PBEsol ΔSCF on r2SCAN+rVV10 geometries run on uncovered, distorted (100) face of TaN in its cubic phase, surface Ta atom (bonded to 5 N, and to Cl of the adsorbate; 0.5 Å below the adsorbate-free surface's top heavy atom) beside adsorbed atomic Cl, adsorption density 0.65 nm⁻² (remark: its lab check passed, but had no case like this; the thin slab distorts; the surface is metastable, as it has a lower form; the slab is probably too thin, so it may be 0.4 eV off; its calibration, in a metal, may not carry over) finished: core-level Ta 4f7/2 binding energy (from the Fermi level, calibrated to one measured line) = 23.85 eV